r²SCAN+rVV10 run on Ti2In2N [R-3m] finished: shear modulus of elasticity = 58 GPa, Young's modulus (Y) = 150 GPa
DFT (r2SCAN) run on monoclinic Al5Pd2 [C2/c, #15] finished: shear modulus of elasticity = 58 GPa, Young's modulus (Y) = 151 GPa
r²SCAN+rVV10 run on triclinic SnHgAg2SeS3 [P1, #1] finished: shear modulus of elasticity = 12 GPa, Young's modulus (Y) = 32 GPa
DFT (r2SCAN) run on orthorhombic FeV2Ge [Ama2, #40] finished: shear modulus of elasticity = 102 GPa, Young's modulus (Y) = 254 GPa
DFT (r2SCAN) run on triclinic V7NbZn16Bi8O48 [P1, #1] finished: shear modulus of elasticity = 33 GPa, Young's modulus (Y) = 86 GPa
r²SCAN+rVV10 run on monoclinic SbSi3Te6 [P2_1/m, #11] finished: shear modulus of elasticity = 15 GPa, Young's modulus (Y) = 38 GPa
DFT (r2SCAN) run on Y7NbPd40Sn8 [I4/mmm] finished: shear modulus of elasticity = 51 GPa, Young's modulus (Y) = 137 GPa
DFT (r2SCAN) run on orthorhombic Gd2SrO4 [Pnma, #62] finished: shear modulus of elasticity = 61 GPa, Young's modulus (Y) = 153 GPa
DFT (r2SCAN) run on orthorhombic ZrY3N4 [Cmmm, #65] finished: shear modulus of elasticity = 144 GPa, Young's modulus (Y) = 345 GPa
DFT (r2SCAN) run on YIn(AsO4)2 [I-4m2] finished: shear modulus of elasticity = 60 GPa, Young's modulus (Y) = 157 GPa
DFT (r2SCAN) run on ullmannite-type PdSbS finished: shear modulus of elasticity = 37 GPa, Young's modulus (Y) = 98 GPa
r²SCAN+rVV10 run on InSbS2 [P21/m] finished: shear modulus of elasticity = 17 GPa, Young's modulus (Y) = 46 GPa
DFT (r2SCAN) run on cubic AlAu4 [P2_13, #198] finished: shear modulus of elasticity = 19 GPa, Young's modulus (Y) = 54 GPa
DFT (r2SCAN) run on orthorhombic Pd3Sb2P [Cmc2_1, #36] finished: shear modulus of elasticity = 35 GPa, Young's modulus (Y) = 96 GPa
DFT (r2SCAN) run on tetragonal Cu8As [I4/mmm, #139] finished: shear modulus of elasticity = 45 GPa, Young's modulus (Y) = 124 GPa
DFT (r2SCAN) run on tetragonal ZnCdSe2 [I-42d, #122] finished: shear modulus of elasticity = 21 GPa, Young's modulus (Y) = 57 GPa